Simulation summary

According to DFT-PBEsol, the band of the antisymmetric deformation of CH3 bonded to N (12 modes per cell) at the reacting site after the step N-H* + Hf(NMe2)4 → N-Hf(NMe2)3* + HNMe2 on AlN(10-10) fully covered with Al–NH2 and N–H groups (one adsorbate per top-layer Al or N) (computational cell 0.9 nm² in area) (remark: not checked against measurements; the product may have lower forms) has an infrared intensity (per cell, field normal to the surface) of 15 km/mol.
At the DFT-PBEsol level, the band of the rock of SiH2 bonded to two O (mixed with the bend of OH bonded to Si; one mode per cell) at the reacting site after the step O-SiH3* + H2O → O-SiH2(OH)* + H2 (earlier: SiH3(NiPr2) binds at O-H and loses NiPr2 as HNiPr2) on SiO2(101) (α-cristobalite, 4.9 single silanols/nm²) (computational cell 1.6 nm² in area) (remark: not checked against measurements; the product may have lower forms) shows an infrared intensity (per cell, field normal to the surface) of 8.9 km/mol.
According to r2SCAN+rVV10, the band of the symmetric N-H stretch of hydrogen-bonded NH2 bonded to Si (one mode per cell) at the reacting site before the step N-MoF5* + N2H4 → N-MoF4(NHNH2)* + HF (earlier: MoF6 binds at N-H and loses F as HF; one surface proton had also moved) on β-Si3N4(0001) with 6.0 NH2/nm² and 6.0 NH/nm² (computational cell 1.5 nm² in area) (remark: not checked against measurements) has an infrared intensity (per cell, field normal to the surface) of 3.5 km/mol.
According to DFT-PBEsol, the band of the antisymmetric Mo-F stretch of F bonded to Mo (mixed with the bend of OH bonded to two Al; 2 modes per cell) at the reacting site before the step O-H* + O-MoF5* → (O)2MoF4* + HF (earlier: MoF6 binds at O-H and loses F as HF) on hydroxylated α-Al2O3(0001), with 15.3 bridging OH per nm² (1.4 nm² cell) (remark: not checked against measurements; less sure, as it couples to atoms that were held; rough, from few k-points) has an infrared intensity (per cell, summed over both in-plane directions) of 600 km/mol.
At the DFT-PBEsol level, the band of the O-H stretch of OH bonded to Ge (4 modes per cell) at the reacting site before the step O-H* + SiMe3(NMe2) → O-SiMe3* + HNMe2 on 2×1-reconstructed (100) face of germanium with each row consisting of identically oriented OH–Ge–Ge–H dimers (computational cell 1.3 nm² in area) (remark: not checked against measurements; rough, from few k-points) shows an infrared intensity (per cell, summed over both in-plane directions) of 170 km/mol.
At the rev-vdW-DF2 level, the band of the Hf-O stretch of OH bonded to Hf (one mode per cell) at the reacting site before the step O-H* + Hf(OMe)4 → O-Hf(OMe)3* + MeOH on HfO2(-111) (monoclinic, hydroxylated, terminal OH 2.3/nm², bridging OH 2.3/nm²) (computational cell 1.3 nm² in area) (remark: not checked against measurements; less sure, as it couples to atoms that were held) shows an infrared intensity (per cell, field normal to the surface) of 25 km/mol.
According to DFT-PBEsol, the band of the Si-O stretch of O bonded to three Mg and Si (one mode per cell) at the reacting site after the step O-H* + SiMe3(NMe2) → O-SiMe3* + HNMe2 on hydroxylated MgO(111), with 13.1 bridging OH per nm² (computational cell 0.9 nm² in area) (remark: not checked against measurements; the product may have lower forms) has an infrared intensity (per cell, field normal to the surface) of 130 km/mol.
At the DFT-PBEsol level, the band of the symmetric C-H stretch of CH3 bonded to N (4 modes per cell) at the reacting site after the step Hf(NMe2)4 → Hf(NMe2)3* + NMe2* on pristine Ru(0001) (computational cell 1.0 nm² in area) (remark: not checked against measurements; the product may have lower forms) shows an infrared intensity (per cell, field normal to the surface) of 70 km/mol.
At the rev-vdW-DF2 level, the band of the Ge-H stretch of GeH bonded to Ge and two Si (2 modes per cell) at the reacting site after the step Cl* + H* → HCl(g) (with one atom from each of two neighbouring top atoms that aren't dimerised (GeH-Cl and GeH-H); each site atom also has an outer H) on otherwise H-passivated Si(001)-(2×1) surface (computational cell 2.4 nm² in area) (remark: not checked against measurements; the product may have lower forms) shows an infrared intensity (per cell, field normal to the surface) of 50 km/mol.
At the r2SCAN+rVV10 level, the band of the twist of SiH2 bonded to two Si (mixed with the wag of SiH2 bonded to two Si; rock of SiH3 bonded to Si; one mode per cell) at the reacting site after the step Si2H6(g) → Si2H5* + H* (at the two atoms of one dimer (bare Si and bare Si)) on clean Si0.25Ge0.75(001)-2×1 (computational cell 2.5 nm² in area) (remark: not checked against measurements; this method's intensities are noisy on Si and Ge, and weak ones by twofold or more; the product may have lower forms) shows an infrared intensity (per cell, field normal to the surface) of 3.8 km/mol.
At the rev-vdW-DF2 level, the band of the rock of SiH3 bonded to Si (mixed with the motion of the slab's own bonds; 2 modes per cell) at the reacting site after the step SiH4(g) → SiH3* + H* (at the two atoms of one dimer (bare Si and bare Si)) on clean Si0.5Ge0.5(001)-2×1 (computational cell 2.5 nm² in area) (remark: not checked against measurements; the product may have lower forms) shows an infrared intensity (per cell, field normal to the surface) of 1.3 km/mol.